Simulation summary

1. SrAuScSe3 (P2_1/m): r²SCAN magnitude of e²qQ/h at the Sc site 6.84 MHz, Sc NQR frequency ν_NQR (highest line) 1.38 MHz